Calculated properties

Crystal  Symmetry  System  measured  Method  Theoretical smallest valence-to-conduction band gap at the same k-point [eV]
monoclinic C16H12O2  P2_1/c  -  -  HSE06+D3  2.836
orthorhombic ordered Cs0.5Na2.5As  Immm  -  -  hybrid DFT (HSE06)  0.494
cubic Bi2O7Pb2  Fd-3m  -  -  mBJ  2.808
C24H15BiF6O8S8  P-1  -  -  HSE06+D3(BJ)  0.802
CaMg2S3  C2/m  -  -  DFT (r2SCAN)  3.989
monoclinic ordered Mg0.25Hg0.75Se  C2/m  -  -  hybrid DFT (HSE06)  1.240
LiTaO3  Pnma  at 12 GPa  LiTaO3 (R3c) at ambient pressure: smallest direct gap = 4.9 eV (298 K)  GLLB-SC  5.680
rhombohedral AlO6ScZn3  R3m  under 3 GPa  -  mTASK  3.690